Crystal; System; Method; Remark; Highest filled level relative to the polar Pca21 phase's (aligned at the anions) [eV]; Lowest empty level relative to the polar Pca21 phase's (aligned at the anions) [eV]
tetragonal P42/nmc Hf0.75Zr0.25O2 with Mg substituting 6.25% of the cation sites and charge-compensating vacancies on 3.12% of the O sites; stress-free, Hf23Zr7Mg2O62 SQS supercell, one configuration; HSE06 on r²SCAN+rVV10 geometries; "not checked against measurements; the tetragonal cell is distorted, and is tetragonal only on average"; -0.11; 0.43
Hf0.5Zr0.5O2 (monoclinic, P21/c) with an S anion-site fraction of 6.25%; stress-free, Hf16Zr16O60S4 SQS supercell, one configuration; HSE06 on r²SCAN+rVV10 geometries; not checked against measurements; 0.38; 0.02